{"formula": "gaseous InH2(OMe)", "case": "name: dihydrido(methoxo)indium", "xc": "ωB97M-V without VV10//ωB97X-D3(BJ)", "remark": "not checked against measurements", "orientationally averaged static electronic polarizability [Å3]": 8.20}
{"formula": "Be-doped polar orthorhombic HfO2 (Pca2₁) with Be on 3.12% of cation sites and charge-compensating vacancies on 1.56% of O sites", "case": "(001)-oriented film, ε = +2% (biaxial), one Hf31BeO63 special quasirandom structure, monodomain, x1 along the long cell axis, x3 along P referenced to fluorite", "xc": "DFT-r2SCAN", "remark": "not checked against measurements", "elastic stiffness constant C11 [GPa]": 197, "elastic stiffness constant C22 [GPa]": 351, "elastic stiffness constant C33 [GPa]": 335, "elastic stiffness constant C23 [GPa]": 96, "elastic stiffness constant C13 [GPa]": 47, "elastic stiffness constant C12 [GPa]": 58}
{"formula": "bilayer of a-SiO2 on top of a-InGaZnO4", "case": "added F atom (bonded to 1 Zn at 1.92 Å and 1 In at 2.16 Å with an angle of 143°; 1.4 Å into the amorphous InGaZnO4 from the interface) at an O vacancy with added 2 F (charge 0; 1.3 Å into the amorphous InGaZnO4 from the interface) in a stack", "xc": "DFT-HSE06", "remark": "one small model of the interface", "net charge on F from ground-state IAO population analysis [e]": -0.64}
{"formula": "gas-phase electron-impact dissociative ionization e + InH(OH2) → In(OH2)⁺ + H + 2e", "xc": "ωB97M-V//ωB97X-D3(BJ)", "remark": "not checked against measurements", "minimum energy thermochemically required for the reaction at 0 K [eV]": 7.65}
{"formula": "bare 4H-SiC(11-20)", "case": "surface C atom (bonded to 3 Si; level with the surface's top heavy atom; one of 8 alike)", "xc": "HSE06 ΔSCF on r²SCAN+rVV10 geometries", "C 1s core ionization energy (vacuum-level reference, calibrated using one measured peak) [eV]": 287.33, "C 1s BE shift from the substrate signal [eV]": -0.56}
{"formula": "monoclinic hafnia", "case": "point defect C_O, O site, CN = 3 (Hf), d_avg = 2.08 Å, M = 0 μB (q = +2), 1 μB (q = +1), metastable at q = +2", "xc": "DD-r²SCAN", "remark": "one charge is never the lowest (negative U); the spin is unsure; a lower electronic state was found; such values missed their lab check", "energy released on relaxing charge state +2 from the equilibrium geometry of charge state +1 to its own [eV]": 1.30, "dimensionless Huang–Rhys coupling constant S for the defect relaxing in charge state +2 from its charge +1 geometry": 31, "effective phonon energy at charge +2, +2/+1 configuration coordinate [meV]": 36, "energy released on relaxing charge state +1 from the equilibrium geometry of charge state +2 to its own [eV]": 1.27, "dimensionless Huang–Rhys coupling constant S for the defect relaxing in charge state +1 from its charge +2 geometry": 32, "effective phonon energy at charge +1, +2/+1 configuration coordinate [meV]": 34}
{"formula": "non-bridging O with a dangling bond, bonded to one Si, near the SiO2/Si(001) interface of model 4", "case": "3.1 Å deep in a-SiO2, measured from interface 2", "xc": "DFT-r2SCAN", "remark": "one site in one model; shallow levels aren't counted; a metastable neutral radical may be missing", "q for all EF within the Si band gap [e]": -1}
{"formula": "clean GaSb(110) surface", "case": "reaction Te (adatom) + Sb (top layer) → Te (top layer) + Sb (adatom) (an adatom's exchange into the top layer), surface supercell of 1.58 nm²", "xc": "r²SCAN+rVV10", "remark": "a structure isn't fully relaxed; its electronic state is in doubt", "zero-point correction to the activation barrier (from an intermediate) [eV]": -0.01}
{"formula": "amorphous phase of In-Ga-Zn-O with 3:2:1 cation stoichiometry", "case": "In atom (bonded to 5 O; to 6 O without the defect; 2.59 Å from the defect) at an O vacancy (charge +2; the missing O was bonded to 4 In; nearest metals In at 2.4 Å, In at 2.6 Å, In at 2.6 Å, In at 2.7 Å and Ga at 3.8 Å)", "xc": "DFT-r2SCAN", "remark": "not checked against measurements; a learned potential made the glass; without the cell's charged background, about 0.2 eV higher per unit of positive charge; with the core hole its sign may differ", "In 1s XPS binding energy shift (initial-state approximation) referenced to the mean of all In sites in the defect-free film [eV]": 0.08, "initial-state contribution to the In 1s binding energy shift, referenced to the same atom with no defect present [eV]": 0.20}
{"formula": "anatase-phase TiO2 in which 2 Ga and 1 Mo replace Ti atoms in a cell of 16 formula units", "case": "stress-free P-4m2 cell, most stable atomic arrangement found, axes from the ideal anatase lattice (a ≤ b), evaluated for a single domain at 0 K with strain clamped", "xc": "r²SCAN+rVV10 with PBEsol's Born charges and ε∞", "remark": "this method missed its lab check", "orientationally averaged static dielectric constant": 39.7, "static k-value in the a direction": 47.4, "static permittivity εb": 47.4, "c-axis static dielectric constant": 24.4}
{"formula": "amorphous In-Ga-Zn oxide (In:Ga:Zn = 3:1:2)", "case": "Zn atom (neighbours O at 1.89, 1.98 and 2.01 Å; H at 1.72 Å; nearest metal Ga at 3.12 Å; 1.72 Å from the defect) at an O vacancy holding two H (charge 0; as two H on metals; the missing O was bonded to 1 In, 1 Ga and 2 Zn; nearest metals Zn at 1.9 Å, Ga at 1.9 Å, Zn at 2.2 Å, In at 2.8 Å and Ga at 3.4 Å)", "xc": "HSE06 on r²SCAN geometries", "remark": "such values missed their lab check; a learned potential made the glass; the sign means little, as η is near 1", "C_Q(⁶⁷Zn) [MHz]": -17.0, "ηQ": 0.99}
{"formula": "atomic iodine adsorbed on the clean (111) facet of Cu", "case": "surface coverage 1.14 /nm²", "xc": "r²SCAN+rVV10", "Bader net charge on the adsorbed molecule or its fragments [e]": -0.30, "change in work function on adsorption (ΔΦ) [eV]": -0.15, "modulus of the adsorbate's Hirshfeld-projected spin magnetic moment [Bohr magnetons]": 0.00}
{"formula": "GaN with dual cation substitution by Zn (16.7%) and Ta (8.33%) in the layered-hexagonal (h-BN-type) phase, layers held planar", "case": "unstressed, disorder represented by a single Ga36Zn8Ta4N48 quasirandom cell", "xc": "DFT-PBEsol", "remark": "not checked against measurements", "unit-cell edge length a [Å]": 3.350, "c lattice parameter [Å]": 4.678}
{"formula": "Li + F system (two neutral atoms in free space)", "case": "lowest potential curve found, separated-atom asymptote set to zero", "xc": "scalar-relativistic ωB97M-V", "remark": "not checked against measurements", "potential energy of interaction with the atoms 0.05 Å apart [eV]": 5698.4, "potential energy of interaction with the atoms 0.07 Å apart [eV]": 3667.3, "potential energy of interaction with the atoms 0.1 Å apart [eV]": 2223.5, "potential energy of interaction with the atoms 0.125 Å apart [eV]": 1583.5, "potential energy of interaction with the atoms 0.15 Å apart [eV]": 1173.2, "potential energy of interaction with the atoms 0.2 Å apart [eV]": 691.0}
{"formula": "polar orthorhombic (Pca21) ZrO2 with Zn on 6.25% of the cation sites and compensating vacancies on 3.12% of the O sites", "case": "stress-free, one quasi-random Zr30Zn2O62 cell", "xc": "r²SCAN+rVV10", "remark": "not checked against measurements", "unit-cell edge length a [Å]": 5.244, "lattice constant b [Å]": 5.065, "c lattice parameter [Å]": 5.098}
{"formula": "second intermediate in the aqueous cleavage of the Ta-O bond of TaO(OH)2-OTaO(OH)2 (a cluster model of Ta2O5) by HF2⁻ with NH4⁺", "case": "3 further explicit waters, etchant at 1 mol/L, its parts already together, a path on which the metal first binds the new group; at this point: with the bond whole and a new group other than water on the metal", "xc": "ωB97M-V/SMD//B3LYP-D4", "Ta-O Wiberg bond order (bond to the leaving group)": 0.97, "IAO atomic charge at the Ta centre [e]": 2.04, "IAO charge on the leaving O [e]": -0.81}
{"formula": "IGZO", "sg": "P2/m", "case": "point defect Zn_In, Ga and Zn ordered in rows, charge 0, spin 1/2, on the In site with 6 O at a mean 2.19 Å, about C2h symmetry, nucleus: Ga with 5 O at 1.87 to 2.17 Å, 3.89 Å from the atom with the most spin, mean of 2 alike", "xc": "DD-PBE0 on HSE06 geometries", "nuclear quadrupole coupling constant (NQCC) of gallium-69 [MHz]": 8.38, "site spin magnetisation (Voronoi-cell integration) [electrons]": 0.000}
{"formula": "gas-phase reaction MoH2Cp2 + Si(NH2)4 → MoH2(NHSi(NH2)3)Cp + CpH", "case": "second reactant: a molecular model of an amino group; surface modeled: silicon nitride", "xc": "ωB97X-D3(BJ)", "new H–C bond length in the second product [Å]": 1.11, "BO_Mayer(H–C) of the new bond in product 2": 0.92}
{"formula": "gas-phase reaction GaI2 → GaI + I", "xc": "PBE0-D3(BJ)", "interatomic distance from gallium to the iodine atom of the leaving ligand in the reactant [Å]": 2.529, "cumulative Wiberg-Mayer bond order of the leaving ligand to the remaining fragment": 1.16, "relaxed stretching force constant of the bond being broken [N/m]": 128, "Bader charge of the leaving ligand in the reactant [e]": -0.38, "De (frozen fragment geometries) [kJ/mol]": 142}
{"formula": "Cu2O(100) with 5.6 bridging OH per nm² (a model of copper's native oxide), carrying the product of RuCp2 → C10H9Ru* + H* (by C-H scission, and then H2O leaves to the gas, taking the surface's OH with it)", "case": "H2 adsorbed, 1.43 nm² cell", "xc": "transition-state theory on r²SCAN+rVV10", "remark": "not checked against measurements; the precursor's own reaction is doubtful", "log10 A (s⁻¹), molecular desorption, 250 °C": 12.6, "lg(k_des/s⁻¹), molecular desorption, T = 150 °C": 12.8, "lg(k_des/s⁻¹), molecular desorption, T = 250 °C": 12.7, "lg(k_des/s⁻¹), molecular desorption, T = 350 °C": 12.7, "lg(k_des/s⁻¹), molecular desorption, T = 450 °C": 12.7}
{"formula": "anatase TiO2:Al (2 Al replacing Ti, 1 O vacancy, 8-formula-unit cell)", "case": "lowest arrangement found, (101) film at +2% biaxial strain, space group P-1, the ideal anatase cell's axes", "xc": "DFT (LDA)", "remark": "not checked against measurements; for one orientation of the dopants", "unit-cell edge length a [Å]": 3.332, "lattice parameter b [Å]": 3.649, "unit cell parameter c [Å]": 10.360, "cell volume per formula unit [Å3]": 30.51, "largest deviation of α, β or γ from 90° [degrees]": 13.2}
{"formula": "SnP3", "sg": "R-3m", "case": "r2SCAN structure", "xc": "r²SCAN + Boltzmann transport with a constant relaxation time", "remark": "this method missed its lab check on Hall coefficients for a constant mean free path", "low-field ordinary Hall constant at 295 K for a field applied along the a direction (positive if hole-like) [×10⁻¹⁰ m³/C]": -8.17, "low-field ordinary Hall coeff. (295 K, B ∥ c, n-type negative) [×10⁻¹⁰ m³/C]": -5.29, "directional mean of the ordinary Hall coefficient for ωcτ ≪ 1 at 295 K (RH < 0 for electrons) [×10⁻¹⁰ m³/C]": -7.21}
{"formula": "4 ML WS2 film with layer sequence (AbA)(CaC)(BcB)(CbC)", "case": "stacking written from the bottom layer up, anion sites capitalized", "xc": "DFT (LDA)", "remark": "not checked against measurements; the LDA lacks long-range dispersion", "interlayer binding energy per unit area per interface [meV Å⁻²]": 12.29}
{"formula": "gaseous WO2⁺", "case": "doublet, cation of: tungsten dioxide", "xc": "ωB97X-D3(BJ)", "energy of zero-point vibrations [eV]": 0.163}
{"formula": "amorphous phase of In-Ga-Zn-O with 4:2:3 cation stoichiometry", "case": "In atom (neighbours O at 2.18, 2.18, 2.19, 2.19 and 2.20 Å; H at 1.89 Å; nearest metal Ga at 2.97 Å; 1.89 Å from the defect) at an O vacancy holding two H (charge 0; as two H on metals; the missing O was bonded to 3 In; nearest metals In at 1.9 Å, In at 2.2 Å, In at 2.3 Å, Zn at 2.9 Å and Zn at 3.2 Å)", "xc": "LAK ΔSCF on r²SCAN geometries", "remark": "not checked against measurements; a learned potential made the glass", "In 3d binding energy relative to the average for indium in the defect-free film [eV]": -0.12}
{"formula": "electron-attachment-induced NH2 loss from gas-phase Sc(NH2)2 giving Sc(NH2)⁻", "xc": "B2GP-PLYP-D3(BJ)//ωB97X-D3(BJ)", "remark": "not checked against measurements", "minimum energy thermochemically required for the reaction at 0 K [eV]": 3.54}
{"formula": "bimolecular gas-phase exchange TiBr4 + BCl3 → TiBr3Cl + BBrCl2", "xc": "ωB97X-D3(BJ)", "ΔrS(298 K, 1 bar) [J/(mol K)]": 24.1, "zero-point vibrational energy contribution to the heat of reaction [kJ/mol]": -0.3}
{"formula": "α-quartz silica", "case": "point defect F_O, ground-state structure at each charge state q", "xc": "DFT-HSE06", "remark": "not checked against measurements", "charge-state -1 relaxation volume, Fermi level pinned to the valence band edge [Å3]": -2.3, "ΔV_rel (q = -1, EF = EC) [Å3]": -19.1, "change in formation energy per unit tensile biaxial strain in the (001) plane for charge state -1 with the Fermi level at the valence band maximum [meV/%]": -1, "strain sensitivity of the defect formation energy under [100] uniaxial tensile stress, signed minimum over orientations (q = -1, Fermi level at VBM) [meV/%]": -14, "max ∂E_form/∂ε for [100] uniaxial stress, tension positive, maximum taken over orientations, charge state q = -1, εF = VBM [meV/%]": 9}
{"formula": "tetragonal Hf0.5Zr0.5O2 (P42/nmc) with cation sites 3.12% occupied by Ca and O sites 1.56% vacant for compensation and 1.56% vacant uncompensated", "case": "unstressed, disorder represented by a single Zr16Hf15CaO62 quasirandom cell", "xc": "DFT-PBEsol", "remark": "the same calculation in r2SCAN+rVV10 missed its lab check", "energy relative to the polar orthorhombic Pca2_1 phase [meV per formula unit]": 29.1}
{"formula": "bare W(110) surface", "case": "reaction AlMe2(OiPr) → AlMe(OiPr)* + Me* (AlMe2(OiPr) = isopropoxodimethylaluminium) at a full inhibitor layer of (dimethylamino)trimethylsilane (bound by SiMe3(NMe2) → SiC5H14N* + ½ H2; 2.0 per nm²), supercell area of 1.48 nm²", "xc": "optB88-vdW//r²SCAN+rVV10", "remark": "not checked against measurements; from a constrained structure, not a true saddle; the top may be a constrained point on the way into the layer", "transition-state energy relative to the separated reactants [eV]": -0.01, "shift of the transition-state energy by the inhibitor, inhibited less uninhibited surface, each at its best site [eV]": 2.53}
{"formula": "wet-etch step in which aqueous OH⁻ breaks the Ge-O bond of the GeO2 cluster model GeCl2(OH)-OGeH3", "case": "associative attack at 1 molar etchant, with 3 more water molecules included explicitly", "xc": "PBE0-D3(BJ)/SMD//B3LYP-D4", "remark": "this method missed its lab check", "free energy of adduct intermediate IM3 with respect to the isolated reactants at 25 °C [kJ/mol]": -18.7, "free energy of the Ge–O bond-breaking transition state TS4 relative to the isolated reactants at 25 °C [kJ/mol]": -13.9, "product-complex free energy at 25 °C, referenced to the free reactants [kJ/mol]": -56.6}
{"formula": "single Mn atom on freestanding 1H-WSe2 monolayer with two adjacent Se vacancies in the top Se layer", "case": "at its adsorption site for approach from above", "xc": "r²SCAN+rVV10", "Bader charge of Mn [e]": 0.54, "Mn magnetic moment (Hirshfeld) [Bohr magnetons]": 3.85, "total spin moment M_tot [Bohr magnetons]": 3, "nearest-neighbor Mn–W distance [Å]": 2.61}